Calculated properties

| Formula | Symmetry | Case | Functional | Remark | Result |
|---|---|---|---|---|---|
| wurtzite GaN with Sb on 33.3% of the cation sites | - | stress-free, one quasi-random Ga32Sb16N48 cell | LDA | not checked against measurements | lattice constant a 3.269 Å; lattice constant c 5.524 Å |
| Ti3LiS6 | P-3m1, #164 | - | r²SCAN | without dispersion, so weakly bound layers or chains may lie too far apart | lattice constant a 3.430 Å; lattice constant c 18.066 Å |
| polar orthorhombic (Pca21) ZrO2 with Y on 12.5% of the cation sites and compensating vacancies on 3.12% of the O sites | - | (111) film at 0% biaxial strain, one quasi-random Zr28Y4O62 cell | r²SCAN | not checked against measurements; a more distorted form of the stress-free polar phase is lower | lattice constant a 5.294 Å; lattice constant b 5.118 Å; lattice constant c 5.173 Å |
| layered hexagonal ZnO, held flat | - | stress-free | r²SCAN | - | lattice constant a 3.418 Å; lattice constant c 4.472 Å |
| AlN in the NaCl (B1) structure containing 33.3% calcium and 16.7% tantalum on the metal sites | - | stress-free, one quasi-random Al24Ca16Ta8N48 cell | r²SCAN+rVV10 | not checked against measurements | lattice constant a 4.483 Å |
| disordered fcc Cu0.75Pd0.25 alloy | - | - | r²SCAN | - | lattice constant a 3.674 Å; mean Cu-Cu bond length 2.580 Å; mean Cu-Pd bond length 2.612 Å; mean Pd-Pd bond length 2.697 Å |
| wurtzite ZnO with Na on 8.33% of the cation sites and In on 8.33% of the cation sites | - | stress-free, one quasi-random Zn40Na4In4O48 cell | r²SCAN | not checked against measurements | lattice constant a 3.298 Å; lattice constant c 5.239 Å |
| wurtzite AlN with Ca on 8.33% of the cation sites and Ti on 8.33% of the cation sites | - | (0001) film at -1% biaxial strain, one quasi-random Al40Ca4Ti4N48 cell | LDA | not checked against measurements | lattice constant a 3.131 Å; lattice constant c 5.018 Å |